DFT results

SrNiAuSn2 (P4/nmm) / r²SCAN / electronic density of states N(E_F) with SO coupling 0.42 per eV per atom
HfRhZn11 (C2/m) / r²SCAN / electronic density of states N(E_F) with SO coupling 0.32 per eV per atom / atomization energy per atom with SOC 2.30 eV per atom
Hf4Fe3Pd (Pmmm) / r²SCAN / electronic density of states N(E_F) with SO coupling 0.54 per eV per atom
Y2Ta4Zn3C3 (C2/c) / r²SCAN / electronic density of states N(E_F) with SO coupling 0.40 per eV per atom / atomization energy per atom with SOC 6.02 eV per atom
LaSn2 (Cmmm) / r²SCAN / electronic density of states N(E_F) with SO coupling 0.45 per eV per atom
Y3SnSe6 (Cmc21) / r2SCAN+rVV10 / electronic density of states N(E_F) with SO coupling 0.15 per eV per atom
Pt6Ge2Si (P-62m) / r²SCAN / electronic density of states N(E_F) with SO coupling 0.21 per eV per atom
Ti4CSb2 (Pbam) / r²SCAN / electronic density of states N(E_F) with SO coupling 0.68 per eV per atom
CsFeUSe3 (Cmcm) / r2SCAN+rVV10 / electronic density of states N(E_F) with SO coupling 0.34 per eV per atom
Sc2WFe3 (P63/mmc) / r²SCAN / electronic density of states N(E_F) with SO coupling 0.83 per eV per atom / atomization energy per atom with SOC 4.93 eV per atom
Hf3NbV8 (R3m) / r²SCAN / electronic density of states N(E_F) with SO coupling 1.56 per eV per atom / atomization energy per atom with SOC 5.11 eV per atom
TiVW2 (Immm) / r²SCAN / electronic density of states N(E_F) with SO coupling 0.97 per eV per atom / atomization energy per atom with SOC 6.14 eV per atom
Ba2Mg3Pt2 (C2/m) / r²SCAN / electronic density of states N(E_F) with SO coupling 0.45 per eV per atom
CaInBi4 (Cmcm) / r2SCAN+rVV10 / electronic density of states N(E_F) with SO coupling 0.55 per eV per atom
Hg2RhV2S6 (C2/m) / r2SCAN+rVV10 / electronic density of states N(E_F) with SO coupling 0.33 per eV per atom
YHf2In4 (I4/mmm) / r²SCAN / electronic density of states N(E_F) with SO coupling 0.43 per eV per atom